Nb on Hf's site in amorphous HfO2 was studied in HSE06 hybrid DFT (remark: this method failed its lab check; a learned potential made the glass), where its SD of the (+1/0) level above EV over sites equals 0.18 eV and its SD of the (0/-1) level above EV over sites equals 0.18 eV.
Interstitial K in amorphous Si3N4 was studied in HSE06 hybrid DFT (remark: this method failed its lab check in oxides; a learned potential made the glass; the carrier often lies away from the defect), where its SD of the (+1/0) level above EV over sites equals 0.23 eV.
Within HSE06 hybrid DFT, a Cl_O center in Ta–O glass (28.6 at.% Ta and 71.4 at.% O) (remark: this method failed its lab check; a learned potential made the glass; the carrier often lies away from the defect) is found to have a SD of the (0/-1) level above EV over sites of 0.38 eV and a SD of the (+1/-1) level above EV over sites of 0.22 eV.